crystal	functional	shortest bond from adsorbate N to surface Rh [Å]	C-N bond length within the adsorbate [Å]	N-N bond length within the adsorbate [Å]
(CH3)2NNH2 adsorbed on Rh(111)	rev-vdW-DF2	2.12	1.48	1.49